DFT results

When In2Bi4Se9 (space group #165) is calculated with phonons at Γ and the response to a field (r²SCAN+rVV10), the ε_static as supplied to AMSET is 42.9 and the effective energy of the polar optical phonons is 20 meV.

We ran r²SCAN+rVV10 on Y3LaS6 (space group #148) and found that its incompressibility is 69 GPa.